Computed values

Calculations on a sheet of WSSe (space group R3m) (2 layers) with HSE06 (remark: doubtful) yield a valence band maximum below the vacuum level of 6.1 eV.
Calculations on a (100) slab of ordered Ba$_{0.5}$Sr$_{0.5}$F$_{2}$ (space group P4/nmm) (d$_{slab}$ = 4.2 Å) with PBE yield a valence band maximum below the vacuum level of 6.8 eV.